Task: estimate the optB88-vdW//r2SCAN+rVV10 result for the reaction HfCl4 → HfCl3* + Cl* on amorphous InGaZnO4 film surface with an areal OH density of 6.9/nm² (1.16 nm² cell) (remark: not checked against measurements; one patch of a glass that a learned potential made; other bonds change too; the slab has a lower form).
Answer: reaction energy to the adsorbed products relative to the separated reactants (annealed surface) -3.01 eV

Task: estimate the r2SCAN+rVV10 result for one Kr atom in amorphous Si44N62H26 (a model of SiN:H at 20 at.% H concentration) (at one cell's lowest site, centred 2.19 Å from the nearest atom of the undisturbed glass, closest contact Kr to H 2.49 Å, at rest) (remark: the glass is a bond-switching model).
Answer: Bader topological charge of Kr 0.00 e, greatest distance moved by any atom of the glass 0.36 Å and strain energy E_strain of the host glass 0.20 eV